heavily antimony-doped silicon (Fd-3m, 3.12% of sites substituted, 1.5×10²¹ cm⁻³), periodic dopants in the neutral charge state, lattice vectors of the r2SCAN-relaxed undoped host, spin-orbit effects omitted by LAK on r²SCAN geometries (remark: not checked against measurements) => impurity scattering potential for electrons (rms matrix element times cell volume) at q = 1.15 Å⁻¹ and 0.13 eV from the conduction band edge 35 eV Å³
amorphous In-Ga-Zn oxide (In:Ga:Zn = 4:1:1), O atom (neighbours Ga at 1.87 Å (which has 3 O), Zn at 2.00 Å (4 O), Ga at 2.03 Å (5 O), In at 2.25 Å (5 O); 2.85 Å from the defect) at an O vacancy (charge +1; the missing O was bonded to 1 In, 1 Ga and 2 Zn; nearest metals Ga at 1.8 Å, In at 2.3 Å, Zn at 2.3 Å, Zn at 2.5 Å and Zn at 3.4 Å) by DFT-r2SCAN (remark: a learned potential made the glass; it may ionize in a larger cell; this form is never the stable one in HSE06) => s contribution to the local spin moment in the PAW sphere 0.005 electrons, on-site p spin magnetisation within the PAW radius 0.048 electrons
nitrogen substituting for oxygen in amorphous gallium zinc oxide with Ga:Zn = 1:1, O site with Ga–O = 1.83 Å and Zn–O = 1.97, 2.07, 2.31 Å before defect formation, EF = E_CBM, chemical potentials from ½N₂ and ½O₂ by DD-PBE0 (remark: a learned potential made the glass; not checked against measurements, and a related check on crystals missed; one site in one model) => formation energy at charge +1 6.79 eV, formation energy at charge -1 3.09 eV
amorphous indium-gallium oxide (1:2 In:Ga), Ga atom (bonded to 6 O; to 5 O without the defect; 4.00 Å from the defect) at an O vacancy holding two H (charge +2; as one H on metal and a hydroxyl; the missing O was bonded to 1 In and 2 Ga; nearest metals Ga at 1.8 Å, In at 2.1 Å, Ga at 2.2 Å, In at 3.3 Å and Ga at 3.6 Å) by LAK on r²SCAN geometries (remark: such values missed their lab check; a learned potential made the glass; the structure isn't a minimum in HSE06) => ⁷¹Ga quadrupolar coupling constant C_Q -8.9 MHz
gas-phase dissociative electron attachment e⁻ + SbMe2(NHMe) → SbMe(NHMe)⁻ + CH3 by CCSD(T)//ωB97X-D3(BJ) (remark: not checked against measurements) => thermochemical threshold at 0 K 1.52 eV
an NbOI2-type monolayer of NbOI2, at +2% strain along the metal-oxygen chain axis with the other axis held, in a form with no polar shift, on the polar form's lattice by HSE06 on r²SCAN+rVV10 geometries (remark: not checked against measurements) => energy relative to the polar phase 228.72 meV per 8-atom cell
gas-phase electron-impact dissociative ionization IrBr(CO) + e⁻ → Br⁺ + Ir(CO) + 2e⁻ by B2GP-PLYP-D3(BJ)//ωB97X-D3(BJ) (remark: not checked against measurements) => thermochemical threshold at 0 K 14.43 eV
initially bare Rh(111), after adsorbing 12.1 H per nm², removal of one surface atom as Rh(g), 0.75 nm² cell by RPBE//r²SCAN+rVV10 (remark: not checked against measurements; an upper bound; its electronic state is in doubt; r2SCAN+rVV10's magnetism here may be an artefact) => removal energy at the easiest site found, with any ligands taken from the surface 5.96 eV
clean W(110) surface, surface W atom (bonded to 10 W, and to I of the adsorbate; level with the adsorbate-free surface's top heavy atom; one of 4 alike) beside intact adsorbed HfI4, coverage 0.88 × 10¹⁴ cm⁻² by r²SCAN on r²SCAN+rVV10 geometries (remark: partly dissociated, with a bond stretched by over 18%) => Bader charge on W in the ground state 0.04 e, Bader charge of W with the core hole (hole charge included) -0.54 e
interstitial Cl in amorphous In-Zn oxide (In:Zn = 1:1), mean over sites, Fermi level at the conduction band minimum, against ½Cl2 by HSE06 (relaxed in HSE06) (remark: a learned potential made the glass; not checked against measurements) => formation energy at charge -1 -0.38 eV
gas-phase reaction [Ag(OH)]2 → 2 Ag(OH) by a collision-limit estimate on CCSD(T)//PBE0-D3(BJ) (remark: not checked against measurements) => log₁₀ of the upper-bound high-pressure-limit rate coefficient in s⁻¹ at 200 °C -1.6, log₁₀ of the upper-bound high-pressure-limit rate coefficient in s⁻¹ at 300 °C 1.7, log₁₀ of the upper-bound high-pressure-limit rate coefficient in s⁻¹ at 400 °C 4.0
gaseous TeO2Cl2⁻, doublet, anion of: dichlorodioxotellurium by ωB97X-D3(BJ) => max. Hirshfeld spin on any one O atom 0.88, per-atom Cl Hirshfeld spin population 0.07
CHNH₂ on the Si/Ti-terminated (0001) surface of Ti₅Si₃ by rev-vdW-DF2 (remark: the program warned about an electronic state) => q_Bader(ads) -0.92 e, ΔΦ (after minus before adsorption) at one adsorbate per 1.44 nm² -0.41 eV, harmonic ν_max of the adsorbate 3442 cm⁻¹
gas-phase reaction FeCl3 → FeCl2 + Cl by PBE0-D3(BJ) => bond dissociation enthalpy at 298 K 232.8 kJ mol⁻¹, molar reaction entropy Δ_rS_m at 298 K and 1 bar 113 J/(mol K)
monoclinic HfO₂ (#14), Mg_{Hf}-Si_{Hf} associate, charge state -2 by DFT-r2SCAN (remark: such values missed their lab check) => initial-state O 1s BE shift vs. pristine bulk (one atom at 3.0 Å from the defect center, lower-valued of 2 distinct environments there) -0.89 eV, O 1s BE(defective) − BE(pristine), initial state only, single atom, higher-valued of 2 kinds of site at 3.0 Å from the defect centre 0.12 eV, O 1s initial-state CLS (binding-energy scale, perfect-crystal reference) of one atom at a distance of 3.3 Å from the defect centre -0.92 eV, O 1s initial-state CLS (binding-energy scale, perfect-crystal reference) of one atom at a distance of 3.6 Å from the defect centre -0.66 eV, O 1s initial-state CLS (binding-energy scale, perfect-crystal reference) of one atom at a distance of 3.7 Å from the defect centre -1.08 eV, O 1s initial-state CLS (binding-energy scale, perfect-crystal reference) of one atom at a distance of 4.3 Å from the defect centre -1.03 eV
AlEt3 adsorbed on bare β-Ga2O3(010), coverage 0.73 per nm², reacted: split into AlC4H10 (on Ga and O) and C2H5 (on Ga), 1 Al-C bond opened by RPBE-D3//r²SCAN+rVV10 (remark: not checked against measurements; counts from the monomer, though the vapour can be largely dimers; the surface is metastable, as it has a lower form; other products may be lower) => energy change on reactive adsorption of the gas-phase molecule (negative if exothermic) -4.40 eV
Ta(NH₃)Br* → Ta(NH₂)Br* + H* on the N-terminated ε-TaN(101̄1) surface by rev-vdW-DF2 (remark: this method missed its lab check) => activation energy from the adsorbed reactant 0.54 eV
gas-phase dissociation AcOtBu → tBu + OAc, parent molecule: tert-butyl acetate by r²SCAN-D4//ωB97X-D3(BJ) (remark: not checked against measurements) => 0 K bond dissociation energy 3.17 eV
amorphous indium gallium zinc oxide with an atomic ratio of In:Ga:Zn = 5:1:6, O atom (neighbours Ga at 1.89 Å (which has 4 O), Zn at 1.90 Å (4 O), In at 2.17 Å (4 O), In at 2.36 Å (6 O); 2.44 Å from the defect) at interstitial H (charge -1; as H on metal; nearest metals Zn at 1.9 Å, In at 2.0 Å, In at 2.2 Å, Zn at 3.2 Å and Ga at 3.3 Å) by LAK on r²SCAN geometries (remark: such values missed their lab check; a learned potential made the glass; usually not the lowest form at this charge) => ¹⁷O C_Q 2.93 MHz, quadrupolar asymmetry parameter ηQ 0.23
Cu (Fm-3m), adsorbed atomic Cl on the (111) surface, unreconstructed, with the B step (close-packed, with a triangular microfacet), on the vicinal (332) surface with terraces 11.7 Å wide, one Cl per 7.6 Å of step, with Cl at the step, bonded to 2 Cu of the step's edge by DFT-PBEsol (remark: not checked against measurements) => E − E(most stable terrace site) -0.28 eV
a single Au adatom on monolayer MoS2, unreacted with the surface by HSE06+D3(BJ)//r²SCAN+rVV10 (remark: the same calculation in r2SCAN+rVV10 missed its lab check) => atomic binding energy to the surface, referenced to the atom in vacuum (positive if bound) 0.94 eV
single H trapped at an O vacancy in amorphous Ga–Zn–O with an Ga:Zn cation ratio of 5:1, average over 14 sites with 3 Ga around the site by DFT-HSE06 (remark: a learned potential made the glass; not checked against measurements) => minimum one-step diffusion barrier for H hopping between metal neighbors in the +1 charge state 1.44 eV
Pd₂Al₃ (#164), Al-rich by 0.2 at.% by r²SCAN + transition-state theory with r²SCAN vibrations (remark: this method missed its lab check on diffusion in compounds; a lower path may exist) => Ea(Df.u., ⊥ c, 300 °C) for net transport of whole formula units, non-tracer 3.00 eV, log10 of the mass-transport (not tracer) diffusion coefficient of whole formula units in cm²/s at 100 °C in the basal plane -37.8, log10 of the mass-transport (not tracer) diffusion coefficient of whole formula units in cm²/s at 300 °C in the basal plane -25.3, log10 of the mass-transport (not tracer) diffusion coefficient of whole formula units in cm²/s at 400 °C in the basal plane -21.3, pre-exponential factor of the net-transport (non-tracer) diffusion coefficient of whole formula units in the basal plane 10 cm²/s, activation volume of the effective mass-transport diffusion coefficient of complete formula units, non-tracer, ⊥ c -0.05 atomic volumes
S substituting for Mo at the coincidence interface of tetragonal MoSi₂(110) with N-terminated TiN(111), 1 solute per 0.71 nm², 4:9 surface unit cell match, twist angle 0.1°, TiN strain 0.9% and 0.6% by DFT-r2SCAN (remark: not checked against measurements; an idealized interface, with no sites tried inside the TiN; the fracture surfaces are metastable; a lower, rearranged form isn't counted) => bulk-to-free-surface segregation energy of a substitutional solute, bulk MoSi₂ to MoSi₂ fracture surface (negative ⇒ segregation favoured) -8.35 eV
Ca adatom on the Ca/Si-terminated (101̄1) surface of R3̄m CaSi₂, most stable bulk-truncated termination by DFT-PBEsol (remark: not checked against measurements; uses lower magnetic states in which it wasn't relaxed; this ideal face wouldn't be stable in equilibrium) => E_f,eff (300 °C, stoichiometric bulk reference) 0.69 eV
4H-SiC (P63mc), O on C's site next to a vacancy of C, 4H polytype, charge +1, spin 1/2, on the hexagonal site of C and the quasi-cubic site of C, about Cs symmetry, nucleus: O with 3 Si at 1.84 to 1.85 Å, part of the defect, 3.71 Å from the atom with the most spin by r²SCAN on HSE06 geometries => CQ(¹⁷O) 6.29 MHz, net spin within the atom's Voronoi cell -0.004 electrons
oxygen vacancy defect in an amorphous Al₂O₃ capacitor with top and bottom TiN(001) electrodes and 5.2 more oxygen atoms per nm², in a-Al₂O₃, 3.9 Å from the outermost atomic plane of the electrode at interface 1, coordinated by 3 Al, 8.6×10¹³ cm⁻² by DFT-r2SCAN (remark: one site in one model) => number of electrons transferred from the defect to the electrode (Bader) 0.86, shortest Al–Al interatomic distance across the vacancy 3.20 angstrom
Ti atom inserted into amorphous TaN, atom relaxed after insertion at the largest voids, unweighted mean over sites by DFT-r2SCAN (remark: not checked against measurements; a learned potential made the glass) => formation energy with μ_Ti = E(bulk Ti) -1.06 eV
a-InGaZnO₄ (low density, 5.53 g/cc), Zn atom (neighbours O at 1.94, 1.94 and 2.09 Å; H at 1.62 Å; nearest metal Zn at 2.85 Å; 1.62 Å from the defect) at interstitial H (charge -1; as H on metal; nearest metals Zn at 1.6 Å, Zn at 1.7 Å, In at 3.2 Å, In at 3.4 Å and Zn at 3.4 Å) by LAK on r²SCAN geometries (remark: such values missed their lab check; a learned potential made the glass; usually not the lowest form at this charge) => ⁶⁷Zn quadrupolar coupling constant C_Q 38.6 MHz, quadrupolar asymmetry parameter ηQ 0.30
dissociative ionization of gas-phase WSCl₂ by electron impact to give WSCl⁺ + Cl + 2e⁻ by PBE0-D3(BJ)//ωB97X-D3(BJ) (remark: not checked against measurements; a ground state's spin is unsure) => thermochemical threshold at 0 K 12.81 eV
GaAs, Pd_{Ga}, q = -1, defect density 1×10²⁰ cm⁻³, without phonon-carrier scattering by HSE06 (partly with r²SCAN force constants) + T-matrix and Boltzmann transport (remark: the same calculation in r2SCAN missed its lab check on dopants that give free carriers; the defect's scattering is probably a little low; rough, as its electronic state depends on the k-points; rough, as an atom is too loosely held to be harmonic; the force constants are rough) => kL (T = 200 K) 26.4 W/mK, kL (T = 400 K) 16.7 W/mK, kL (T = 600 K) 12.3 W/mK
neutral Mg atom interacting with a neutral Co atom in vacuum, lowest electronic state found, relative to the separated-atom limit by scalar-relativistic LDA (remark: not checked against measurements) => interaction energy at a separation of 0.15 Å 10941.0 eV, interaction energy at a separation of 0.2 Å 6237.0 eV, interaction energy at a separation of 0.25 Å 3956.2 eV, interaction energy at a separation of 0.3 Å 2633.9 eV, interaction energy at a separation of 0.35 Å 1768.2 eV, interaction energy at a separation of 0.4 Å 1221.6 eV